DFT results

first transition state in the aqueous cleavage of the Si-O bond of Si(C3H7)(OH)2-OSiH3 (a cluster model of a low-k film or a silane's monolayer) by acid hydrolysis with H3O⁺, 3 further explicit waters, etchant at 1 mol/L, associative path; at this point: Si-O forms and 2 H transfers / B3LYP-D4/C-PCM / Si–O distance to the leaving group: 1.819 Å / absolute value of the imaginary frequency: 210 1/cm / internuclear distance of the nascent Si–O bond: 2.059 Å / angle between the forming bond and the leaving-group bond: 175 deg
cubic Rh (Fm-3m), F hopping between interstitial positions, at the highest-energy saddle point for 3D diffusion, F coordinated by 6 Rh / DFT (r2SCAN) / F Bader charge: -0.70 e / volume of the F atom's Bader basin: 7.0 Å^3
cubic RuTi (Pm-3m), Cu dissolved, chemical potentials bounded by the elemental phases or spontaneous vacancy formation, competing compounds not considered / RPBE on r²SCAN geometries (remark: the same calculation in r2SCAN missed its lab check; this route is in doubt) / equilibrium activation energy Q for diffusion via Ru vacancies in the Ru-rich limit, measured from its lowest-energy site: 7.53 eV / equilibrium activation energy for diffusion by the Ru vacancy mechanism, relative to its most stable site (Ti-rich limit): 4.72 eV
amorphous indium gallium zinc oxide with an atomic ratio of In:Ga:Zn = 10:1:1, In atom (bonded to 5 O; 2.62 Å from the defect) at interstitial H (charge -1; as a hydroxyl; nearest metals In at 2.6 Å, In at 2.6 Å, In at 2.8 Å, In at 2.9 Å and In at 3.0 Å) / HSE06 on r²SCAN geometries (remark: such values missed their lab check, which had only other elements; a learned potential made the glass; it may ionize in a larger cell; metals trap two of the electrons, and in HSE06 such forms are almost never as stable as charge +1; includes a lasting rearrangement of the glass) / ¹¹⁵In quadrupolar coupling constant C_Q: 273 MHz
Zr-substituted perovskite BaTiO3 (3 Zr on Ti sites per 8 formula units), single SQS realization, lattice and atoms fully relaxed at zero pressure, Cm, axes a_pc ≤ b_pc ≤ c_pc / DFT-PBEsol (remark: the same calculation in r2SCAN+rVV10 missed its lab check; the cell is polar, so this may be a frozen ferroelectric's response) / soft-mode wavenumber along a: 130 1/cm / polar soft-mode frequency ω_SM along b: 116 1/cm / wavenumber of the soft transverse optical phonon polarised along c: 116 1/cm / fraction of the a-axis ionic permittivity due to the soft mode: 0.44 / relative weight of the soft mode in the phonon part of the permittivity (E ∥ b): 0.25 / soft-mode dielectric strength normalised to the sum over all polar phonons (E ∥ c): 0.25
amorphous HfO2 with 6.7 OH per nm², inhibitor layer of butyltrihydroxysilane (bound by Si(nBu)(OH)3 + OH* → SiC4H11O3* + H2O), 1.19 nm² cell / optB88-vdW//r²SCAN+rVV10 (remark: r2SCAN+rVV10 missed its lab check on layers' densities and losses; one patch of a glass that a learned potential made; sensitive to the site; some protons have moved) / saturation packing density, limited by available sites or by a loss of over 1.3 eV in energy gain relative to the first molecule: 4.2 molecules per nm²
t-Hf0.5Zr0.5O2 (112) slab in vacuum (P42/nmc, 5 cation layers), Miller indices referred to a 3.6 × 3.6 × 5.2 Å cell, alternating Hf and Zr planes, clean surface / r²SCAN+rVV10 (remark: not checked against measurements; the film left that phase as it relaxed, and what it became depends on the search) / excess normal force per unit width per face along the 5.06 Å cell edge (positive in tension): -2.52 N/m / excess stress per surface transverse to the 5.06 Å cell edge (positive values tensile): 7.47 N/m / magnitude of the excess shear force per unit length per face along the 5.06 Å cell edge: 0.03 N/m
cubic Al (Fm-3m), freestanding 0.69 nm (111) film, 3 layers of atoms, upper face decorated with ordered chlorine adatoms (7.3 nm⁻²), J ∥ [10-1], T = 300 K / PBEsol on rescaled r²SCAN geometries (remark: not checked against measurements; partly reconstructed from the ideal cut; the adsorbed atoms are so close that they probably repel and overlap) / ballistic-limit G/W: 13.6 G₀/nm / area-specific ballistic conductance G_bal/A: 1.52 ×10¹⁵ S/m² / per-area ballistic conductance ratio (G/A)/(G/A)_bulk: 1.04 / bulk-normalized conductivity (CRTA, same τ as bulk): 0.901 / fraction of the adsorbate-free film's ballistic conductance along the same lattice direction: 1.23
non-crystalline InGaZnO4 with 6.9 surface OH groups per square nanometer, reaction SiMe3(NMe2) → SiMe3* + NMe2* (SiMe3(NMe2) = (dimethylamino)trimethylsilane), 1.16 nm² periodic slab, gas held at 10 Pa / transition-state theory on rev-vdW-DF2//r²SCAN+rVV10 (remark: this method missed its lab check on sticking probabilities; a lower path may exist; one patch of a glass that a learned potential made; the slab has a lower form; with estimated vibrations) / log10 of the first-order rate constant for reaction of the adsorbed species, in s⁻¹, at 250 °C: 3.1
wurtzite AlN (P63mc), interstitial N, charge +3 / DFT (r2SCAN) (remark: such values missed their lab check) / N 1s E_B(defective) − E_B(pristine) in the initial-state picture for an atom 4.4 Å from the defect centre: 2.04 eV
adsorbed CO on θ-phase TaN(0001) with every next-layer N site taken by NH, molecularly adsorbed at 1.12 per nm² / r²SCAN+rVV10 (remark: an idealized termination; a bond of the surface opens) / slab deformation energy: 2.31 eV / E(adsorbate in adsorbed geometry) − E(relaxed free adsorbate): 0.10 eV / interaction energy of adsorbate and substrate frozen in their adsorbed geometries: -3.38 eV / E_ads,nl (nonlocal dispersion part of the adsorption energy): -0.17 eV / change in zero-point vibrational energy on adsorption: 0.12 eV / highest-frequency harmonic mode of the adsorbate: 2268 1/cm
clean 2×1-reconstructed Si(001) surface, band of the bend of SiH bonded to C and two Si (the 3rd highest in wavenumber of 3 such; one mode per cell) at the reacting site after the step Si2H6(g) → Si2H5* + H* (at the two atoms of one dimer (bare Si and bare C)), slab model with a cell area of 2.4 nm² / r²SCAN+rVV10 (remark: not checked against measurements; this method's intensities are noisy on Si and Ge, and weak ones by twofold or more; the product may have lower forms) / integrated IR absorption intensity per cell, polarised along the surface normal: 0.0 km/mol
wurtzite Al0.67Sc0.33N(0001) capacitor with short-circuited Pt(111) electrodes, 8 cation planes thick, ordered alloy with zigzag chains of the rarer cation, fcc Pt strained to fit the film, abrupt single-domain model, with 1/3 N removed and 1/3 O added for each outermost cation at its top interface / TASK on r²SCAN+rVV10 geometries (remark: not checked against measurements) / Φ_Bn(P↑) − Φ_Bn(P↓), averaged over both interfaces: -0.52 eV
freestanding (011)-oriented antipolar Pbca ZrO2 thin film with a thickness of 8 cation layers, Miller indices referred to a 10.1 × 5.3 × 5.1 Å cell, 6 H2O adsorbed per 74 Å² surface cell on each side / r²SCAN on r²SCAN+rVV10 geometries (remark: not checked against measurements; sensitive to the arrangement of H) / unsigned vacuum potential jump ΔV_vac between opposite faces: 0.01 eV
beta-Si3N4, Pd substitutional on Si (Pd_Si), net magnetization 1 μB (q = +1), 2 μB (q = 0) / r²SCAN + one-dimensional multiphonon theory with HSE06 coupling (remark: the spin is unsure; such values missed their lab check badly, and real capture can be far faster) / σ_p (direct multiphonon, 300 K, q = 0): 4.9e-16 cm²
polar orthorhombic (Pca21) ZrO2 with Sc on 6.25% of the cation sites and compensating vacancies on 1.56% of the O sites, (111)-oriented film at +2% epitaxial strain, biaxial, one Zr30Sc2O63 special quasirandom structure, uniform switching through the Pbcm phase, oxygen ions passing through the cation planes / DFT-PBEsol (remark: the same calculation in r2SCAN+rVV10 missed its lab check; real films switch at far lower fields) / intrinsic coercive field for forward switching, from the steepest slope of the energy path: 15.7 MV/cm / intrinsic coercive field for backward switching, from the steepest slope of the energy path: 16.0 MV/cm
5-atom W cluster on α-cristobalite SiO2(101) at 4.9 F nm⁻², energetically best mounded or standing shape / r²SCAN+rVV10 / shortest W-W bond length in the cluster: 2.29 Å / minimum distance to surface F atoms: 2.12 Å / total Bader charge of the cluster: 1.02 e / Σm_Hirshfeld over the cluster atoms (spin only): 0.0 μ_B / E_adh, frozen free-cluster reference (positive = bound): 2.76 eV
clean Mo(100) surface after uptake of 15.2 S atoms/nm², reaction H2S(g) → S(surface) + H2(g), in-plane supercell area: 0.79 nm2 / rev-vdW-DF2//r²SCAN+rVV10 (remark: r2SCAN+rVV10 missed its lab check; a rebuilt layer, which a real surface needn't reach; r2SCAN+rVV10's magnetism here may be an artefact) / avg. reaction energy, zero to current coverage: -2.13 eV
HfO2 on In-terminated InAs(001), Hf atom (bonded to 5 O at 2.00 to 2.11 Å and 1 H at 2.13 Å; 1.9 Å into the amorphous HfO2 from the interface) in a stack / r²SCAN ΔSCF on HSE06 geometries (remark: atoms' shifts narrowly missed their lab check; one small model of the interface; the frozen core made Hf's shifts 21% too large in test molecules) / ΔE_B(Hf 4f) referenced to the average line position inside the a-HfO2 layer: -0.44 eV
Zr3Al (Pm-3m) / RPBE + Boltzmann transport with electron-phonon scattering (remark: the same calculation in r2SCAN missed its lab check on Hall coefficients for a constant mean free path; the functionals disagree on the Hall coefficient's sign) / ordinary Hall coefficient R_0 in the weak-field limit at 295 K (negative for electron-like carriers): 0.946 ×10⁻¹⁰ m³/C / lattice-scattering-limited Hall mobility at 295 K: 2.7 cm²/Vs
the reaction Co(Cp)* → Co* + (Cp)* on Co/Si-terminated CoSi2(110) / optB88-vdW//rev-vdW-DF2 (remark: the same calculation in rev-vdW-DF2 missed its lab check) / transition-state energy relative to the adsorbed reactant: 0.29 eV
Pt_2 on bare wz-ZnO(10-10), lowest-energy structure found, unreacted with the surface / rev-vdW-DF2 (remark: the same calculation in r2SCAN+rVV10 missed its lab check) / E_b/n relative to isolated adatoms (positive = attractive): 0.52 eV / reaction energy for cluster(N) → cluster(N−1) + isolated adatom, all adsorbed: 1.04 eV / energy per atom relative to the bulk metal: 2.37 eV
8-layer stack of BN in Ab Bc Ca Ab Bc Ca Ab Bc stacking, site letters run upward through the stack, cations lowercase and anions uppercase / optB86b-vdW (remark: not checked against measurements) / out-of-plane distance between the interfacial atomic planes of layers 1 and 2 from the bottom: 3.258 Å / out-of-plane distance between the interfacial atomic planes of layers 2 and 3 from the bottom: 3.249 Å / out-of-plane distance between the interfacial atomic planes of layers 3 and 4 from the bottom: 3.248 Å / out-of-plane distance between the interfacial atomic planes of layers 4 and 5 from the bottom: 3.248 Å / out-of-plane distance between the interfacial atomic planes of layers 5 and 6 from the bottom: 3.248 Å / out-of-plane distance between the interfacial atomic planes of layers 6 and 7 from the bottom: 3.249 Å
cod adsorbed on Ru(0001), cod: 1,5-cyclooctadiene / detailed balance with unit sticking on optB88-vdW//rev-vdW-DF2 (remark: the same calculation in rev-vdW-DF2 missed its lab check on binding energies) / log10 of the desorption rate constant in s⁻¹ at 200 °C: -3.9 / log10 of the desorption rate constant in s⁻¹ at 300 °C: 0.2 / log10 of the desorption rate constant in s⁻¹ at 400 °C: 3.0